[a mean-field microkinetic model on RPBE//rev-vdW-DF2 (worse than guessing on published processes)] thermal ALD of Ir on Ir(111) from Ir(acac)3, then N2O, doses: 10 Pa for 2 s then 100 Pa for 10 s, with 5 s purges, acac: acetylacetonate (remark: this model missed its lab check; the model has no sink for the precursor's carbon, so any that stays limits growth; no growth of Ir; that may be false, as this functional puts deposition too far uphill): net Ir growth per cycle (100 °C) = 0.00 atoms/nm², net Ir growth per cycle (200 °C) = 0.00 atoms/nm², net Ir growth per cycle (300 °C) = -0.074 atoms/nm²
[a mean-field microkinetic model on rev-vdW-DF2 (worse than guessing on published processes)] thermal ALD of IrSi on Si-terminated IrSi(011) (axes b < a < c) from Ir(C2H4)2Cp, then Si2Cl6, then H2, doses: 10 Pa for 2 s then 100 Pa for 10 s then 100 Pa for 10 s, with 5 s purges (remark: this model missed its lab check; growth from the precursor alone may be false; the model has no sink for the precursor's carbon, so any that stays limits growth; self-limited growth, off the film's composition, with solid C favoured): net Ir growth per cycle (300 °C) = 1.8 atoms/nm², net Si growth per cycle (300 °C) = 0.45 atoms/nm²